Simulation summary

* rearranged form of amorphous HfO2 with F, then modified (added HF: 1.7 per nm²), recoil ejection of H2O from the surface, kick along the outward normal to the group H2O as a whole, which has 1 O-Hf bond to the surface and whose O lies 0.58 Å below the highest atom, 1.19 nm² cell at 0 K: PBEsol on r2SCAN geometries (remark: not checked against measurements; a learned potential made the glass) frozen-atom removal energy (to take neutral H2O far away with every atom frozen) 1.72 eV
* Si(100)-(2×1):H surface (one H per dimer atom) after substitution of I for H at 3.4 sites/nm², recoil ejection of I from the surface, kick along the outward normal to the I atom, which has 1 I-Si bond to the surface and is outermost, 1.18 nm² cell at 0 K: PBEsol on r2SCAN geometries (remark: the same calculation in r2SCAN missed its lab check on differences between elements' cohesive energies) frozen-atom removal energy (to take neutral I far away with every atom frozen) 3.29 eV
* HCl-modified (3.6 nm⁻²) reconstructed a-Al2O3 surface with OH, recoil ejection of AlCl(OH2) from the surface, kick along the outward normal to the group AlCl(OH2) as a whole, which has 3 Al-O bonds to the surface and whose Al lies 1.47 Å below the highest atom, 1.11 nm² cell at 0 K: HSE06 on r2SCAN geometries (remark: not checked against measurements; a learned potential made the glass) frozen-atom removal energy (to take neutral AlCl(OH2) far away with every atom frozen) 12.06 eV